Computed values

oxygen vacancy in amorphous mixed In–Zn oxide, metal ratio In:Zn = 5:1 (site-averaged) was studied in HISS (remark: a learned potential made the glass; leaves out levels buried in the valence band, so may be too shallow; some of its traps are shallow in r2SCAN, and may ionise in a larger cell), where its filled Kohn-Sham defect level relative to the conduction band minimum, charge 0 equals -1.11 eV. HfCl4 adsorbed on a full inhibitor layer of aniline (bound by aniline → C6H6N* + ½ H2; 4.3 per nm²) on clean (110) surface of NiAl (lateral cell area: 0.92 nm²) was studied in transition-state theory on r²SCAN+rVV10 (remark: not checked against measurements; with estimated vibrations), where its log10(k_des/s⁻¹) for molecular desorption at 150 °C equals 12.7. Within r²SCAN+rVV10, Cr(CO)6 adsorbate on a clean TiSi2(001) substrate (C54 phase) (molecular adsorption, coverage 0.64 nm⁻²) (remark: the thin slab distorts; the surface is metastable, as it has a lower form) is found to have a surface deformation energy of 0.66 eV, an E(adsorbate in adsorbed geometry) − E(relaxed free adsorbate) of 6.59 eV, a ΔE_int of the deformed adsorbate and slab of -10.06 eV and a non-local dispersion part of the adsorption energy of -0.73 eV. Within B2GP-PLYP-D3(BJ)//ωB97X-D3(BJ), the gas-phase reaction e + RuO2Br2 → RuO2Br + Br⁺ + 2e (remark: not checked against measurements) is found to have a thermochemical threshold at 0 K of 13.83 eV. the gas-phase reaction Pt(CH3)3Cp → Pt(CH3)Cp + C2H6 was studied in PBE0-D3(BJ), where its TS imaginary mode frequency (absolute value) equals 560 cm⁻¹, its shortest Pt-C distance in the transition state (breaking bond) equals 2.193 Å, its longest Pt-C distance in the transition state (breaking bond) equals 2.237 Å and its d_TS(C–C) of the forming bond equals 1.861 Å. Within RPBE//rev-vdW-DF2, the dissociation step cyclo[C(CH2CH3)(SiCl2)CHCHCHCH]_ads → CpEt_ads + SiCl2_ads on the NiSi2(111) slab terminated by Si (remark: not checked against measurements) is found to have a ΔE of reaction with adsorbates at infinite separation of -0.29 eV. An O atom (bonded to 2 In and 1 Ga; 1.89 Å from the defect) at interstitial H (charge +1; as a hydroxyl; nearest metals Ga at 2.4 Å, In at 2.6 Å, Zn at 2.6 Å, Ga at 2.8 Å and In at 3.1 Å) in amorphous 3:2:1 indium-gallium-zinc oxide was studied in LAK on r²SCAN geometries (remark: such values missed their lab check; a learned potential made the glass), where its ¹⁷O quadrupolar coupling constant C_Q equals 3.68 MHz. Within r²SCAN on HSE06 geometries, the Cl_O defect in monoclinic zirconia in P21/c (charge 0, spin 1/2, on the O site with 3 Zr at a mean 2.09 Å, about C1 symmetry, nucleus: Zr with 7 O at 2.06 to 2.30 Å, 3.3 Å from the atom with the most spin) (remark: not checked against measurements) is found to have a quadrupolar coupling constant of ⁹¹Zr of -20.6 MHz. Within transition-state theory on optB88-vdW//r²SCAN+rVV10, the reaction C3H7O* → C3H6 + O* + H* at a full inhibitor layer of isopropanol (bound by iPrOH + OH* → C3H7O* + H2O; 5.0 per nm²) on a-HfO2 with a surface OH coverage of 6.7 per nm² (lateral cell area: 1.19 nm²) (remark: r2SCAN+rVV10 missed its lab check on layers' densities and losses; a lower path may exist; one patch of a glass that a learned potential made; with estimated vibrations) is found to have a log10 of the forward rate constant in s⁻¹ at 250 °C of -3.1. Within ωB97M-V//ωB97X-D3(BJ), gaseous RuI2(CO) (name: carbonyldiiodoruthenium) is found to have an I 5p component of the MO emptied upon vertical ionization of 67 %, a Ru 4d component of the MO emptied upon vertical ionization of 29 % and a √⟨r²⟩ of the orbital emptied upon vertical ionization of 2.5 Å. An O atom (neighbours Ga at 1.83 Å (which has 4 O), Zn at 2.05 Å (5 O), Zn at 2.20 Å (5 O), In at 2.27 Å (6 O); 3.55 Å from the defect) at an O vacancy (charge +2; the missing O was bonded to 1 In, 2 Ga and 1 Zn; nearest metals In at 2.4 Å, Ga at 2.5 Å, Zn at 2.5 Å, Ga at 2.7 Å and Ga at 3.3 Å) in low-density a-InGaZnO4 model with ρ = 5.53 g·cm⁻³ (convolved with a 1 eV broadening function, energies calibrated on the observed peak of ZnO) was studied in r²SCAN with half a core hole (remark: such values missed their lab check; a learned potential made the glass), where its O K-edge absorption threshold (taken at a cross-section of 0.25 Mb) equals 531.67 eV, its E_centroid (O K-edge XAS, 528–548 eV) equals 538.91 eV, its 1st peak energy in O K-XANES (of 3 peaks) equals 534.0 eV, its E_peak (O K-edge XAS, 2nd of 3 peaks) equals 536.4 eV and its energy of the 3rd of 3 peaks in the O K-edge XAS spectrum equals 540.9 eV. Within DFT-HSE06, an O vacancy close to the interface of a HfO2/SiO2 gate stack on Si0.75Ge0.25(001) biaxially strained to match Si (2.2 Å into the amorphous SiO2 from interface 1, the upper (001) face of Si0.75Ge0.25 against SiO2, at a site bonded to 2 Si) (remark: one site in one model) is found to have a total spin moment in charge state +2 of 0.00 μ_B and a R_min(Si-Si) across the vacancy (charge +2) of 4.01 Å. the gas-phase dissociation Ge(NHMe)4 → Ge(NHMe)3 + NHMe was studied in B2GP-PLYP-D3(BJ)//ωB97X-D3(BJ) (remark: not checked against measurements), where its bond dissociation energy (BDE) at 0 K equals 3.44 eV. the gas-phase dissociative ionization e⁻ + Co(MeCp)2 → Co(MeCp) + MeCp⁺ + 2 e⁻ was studied in ωB97M-V//ωB97X-D3(BJ) (remark: not checked against measurements; a ground state's spin is unsure), where its thermochemical threshold at 0 K equals 11.60 eV. Within ωB97X-D3(BJ), gaseous Zr(OMe)3(SMe) (name: (methanethiolato)trimethoxozirconium) is found to have an E_ZPE of 4.460 eV. Within PBEsol on r²SCAN+rVV10 geometries, aluminum substituted on the zirconium site at the 180° domain wall on (010) in ferroelectric Pca2_1 ZrO2 (defect at (0, 0, 0) of the nonpolar prototype cell, charge state -1, one per 54 Å² of a Pbca-type wall that reverses the tetragonal pattern and keeps polar-layer registry) (remark: not checked against measurements; uncorrected for its images' field, which can attract the wall) is found to have a defect binding energy at the domain wall, where positive values favor binding of 0.001 eV and an abs(E_domain 1 − E_domain 2) of the defect of 0.025 eV.